Simulation summary

Ag7Cd4PdGe4S16 (space group P1) was studied in r2SCANh, where its maximum magnetic moment on an individual atom equals 0.52 Bohr magnetons and its saturation magnetization equals 0.02 T.

Within r2SCAN, Fe5Co4Ge (space group R-3m) is found to have a maximum magnetic moment on an individual atom of 2.98 Bohr magnetons, a saturation magnetization of 2.04 T, an abs(P(E_F)) of 46 % and a lowest energy among non-FM spin configurations, referenced to FM of 51 meV per magnetic atom.

Within r2SCAN+rVV10, Ag8WSb7S8 (space group Cm) is found to have a maximum magnetic moment on an individual atom of 1.22 Bohr magnetons, a saturation magnetization of 0.00 T and a lowest energy among non-FM spin configurations, referenced to FM of -24 meV per magnetic atom.

Zr2CoCuGe2 (space group Pmc21) was studied in r2SCAN+rVV10, where its maximum magnetic moment on an individual atom equals 1.24 Bohr magnetons, its saturation magnetization equals 0.00 T, its abs(P(E_F)) equals 0.00 % and its lowest energy among non-FM spin configurations, referenced to FM equals -48 meV per magnetic atom.

Within r2SCAN+rVV10, TaV3Se8 (space group P-6m2) (remark: the magnetic order is undecided) is found to have a maximum magnetic moment on an individual atom of 1.08 Bohr magnetons, a saturation magnetization of 0.08 T, an abs(P(E_F)) of 15 % and a lowest energy among non-FM spin configurations, referenced to FM of -1 meV per magnetic atom.

BaCu3Sn4O12 (space group Im-3) was studied in r2SCAN+U, where its maximum magnetic moment on an individual atom equals 0.71 Bohr magnetons, its saturation magnetization equals 0.15 T and its lowest energy among non-FM spin configurations, referenced to FM equals 1 meV per magnetic atom.

Li2Mn3O7 (space group P-1) was studied in r2SCAN+U (remark: the magnetic order is undecided), where its maximum magnetic moment on an individual atom equals 2.60 Bohr magnetons, its saturation magnetization equals 0.89 T and its lowest energy among non-FM spin configurations, referenced to FM equals 0.0 meV per magnetic atom.

Within r2SCAN, Ca3GaO (space group Pm-3m) is found to have a maximum magnetic moment on an individual atom of 0.22 Bohr magnetons, a saturation magnetization of 0.00 T, an abs(P(E_F)) of 0.00 % and a lowest energy among non-FM spin configurations, referenced to FM of -12.4 meV per magnetic atom.

Within r2SCAN, MgInCrS4 (space group Imma) is found to have a maximum magnetic moment on an individual atom of 2.79 Bohr magnetons, a saturation magnetization of 0.00 T and a lowest energy among non-FM spin configurations, referenced to FM of -9 meV per magnetic atom.

Zn4Fe4Rh3TiO16 (space group C2/c) was studied in HSE06, where its maximum magnetic moment on an individual atom equals 4.05 Bohr magnetons, its saturation magnetization equals 0.04 T and its lowest energy among non-FM spin configurations, referenced to FM equals -2 meV per magnetic atom.

Y3C2 (space group Fddd) was studied in r2SCAN+rVV10 (remark: the magnetic order is undecided), where its maximum magnetic moment on an individual atom equals 0.05 Bohr magnetons, its saturation magnetization equals 0.11 T and its abs(P(E_F)) equals 46 %.

Within r2SCAN, Ti47TaIn16 (space group Cm) (remark: the magnetic order is undecided) is found to have a maximum magnetic moment on an individual atom of 1.12 Bohr magnetons, a saturation magnetization of 0.00 T, an abs(P(E_F)) of 1 % and a lowest energy among non-FM spin configurations, referenced to FM of -25.5 meV per magnetic atom.

Within HSE06, Mg7TiV8O16 (space group P-1) is found to have a maximum magnetic moment on an individual atom of 2.18 Bohr magnetons, a saturation magnetization of 0.00 T and a lowest energy among non-FM spin configurations, referenced to FM of -288 meV per magnetic atom.

Bi8MoAs7S24 (space group P1) was studied in r2SCAN+rVV10, where its maximum magnetic moment on an individual atom equals 1.78 Bohr magnetons, its saturation magnetization equals 0.00 T and its lowest energy among non-FM spin configurations, referenced to FM equals -7 meV per magnetic atom.

Within r2SCAN, HfFeAl5 (space group P4/mmm) is found to have a maximum magnetic moment on an individual atom of 1.27 Bohr magnetons, a saturation magnetization of 0.00 T, an abs(P(E_F)) of 0.00 % and a lowest energy among non-FM spin configurations, referenced to FM of -35 meV per magnetic atom.

Sc3AsS (space group Pnma) was studied in r2SCAN (remark: the magnetic order is undecided), where its maximum magnetic moment on an individual atom equals 0.11 Bohr magnetons, its saturation magnetization equals 0.05 T, its abs(P(E_F)) equals 5 % and its lowest energy among non-FM spin configurations, referenced to FM equals 1 meV per magnetic atom.